DFT results

Formula; Symmetry; Functional; Result
Pt4Sn3SiS4; P1; GGA-PBEsol; "hole effective mass mh* harmonically averaged over directions 0.387 mₑ; Hill shear modulus 67.98 GPa; E_VRH 175.1 GPa; highest Γ-point phonon frequency of the simulation cell 354.0 cm^-1; mixing enthalpy with respect to Pca21 PtSiS and Pca21 PtSnS 31.76 meV/atom; Poisson's ratio (Voigt–Reuss–Hill average) 0.288"
BaSrIrGa; R3m; r²SCAN; "D(E) averaged from about 0.2 eV below to about 0.2 eV above EF 0.761 states/eV per atom; ⟨vF⟩ 2.716 10⁵ m/s; Drude plasma energy ħω_p averaged over directions 1.702 eV; ab-plane unscreened plasma frequency 1.907 eV; mean ρ0 × λ over crystal directions 52.72 10⁻¹⁶ Ω m²; product of resistivity and electron mean free path in the ab plane 44.37 10⁻¹⁶ Ω m²"